SrNi5Ge2 [Immm] was studied in DFT (r2SCAN), where its interband ε2 at 0.5 eV equals 78, its interband ε2 at 0.75 eV equals 54, its interband ε2 at 1 eV equals 39, its interband ε2 at 1.25 eV equals 34, its interband ε2 at 1.5 eV equals 27 and its interband ε2 at 2 eV equals 15.

TaPdPt₂ [Pmmn, #59] was studied in DFT (r2SCAN) (remark: metallic, and in good metals electrons carry most of the heat), where its K/G equals 2.76, its longitudinal speed of sound equals 4.66 km/s, its vt equals 2.31 km/s, its Debye sound velocity vD equals 2.59 km/s, its ΘD equals 309 K and its κ_min equals 0.83 W/mK.

Rb₂LaPaS₄ [P2/m, #10] was studied in r2SCAN+rVV10, where its N(EF) with SOC equals 0.50 per eV per atom.

Within DFT (r2SCAN), LaRu₃Si₇ [R-3c, #167] is found to have an average volume of lanthanum atoms by Bader partitioning of 18.5 Å3, an average volume of ruthenium atoms by Bader partitioning of 18.2 Å3 and an average volume of silicon atoms by Bader partitioning of 14.0 Å3.

Within DFT (r2SCAN), Mg₂B [R-3m, #166] is found to have a bulk elastic modulus of 69 GPa.

LaGaP [C2/m, #12] was studied in r2SCAN+rVV10, where its interband ε2 at 3 eV equals 9.9 and its interband ε2 at 5 eV equals 9.1.

MgCr2O(PO4)2 [Pnma] was studied in hybrid DFT (HSE06), where its calculated direct gap Eg^dir equals 3.98 eV.

V₁₂Co [R-3m, #166] was studied in DFT (r2SCAN), where its on-site magnetic moment m_Co equals 0.76 μ_B.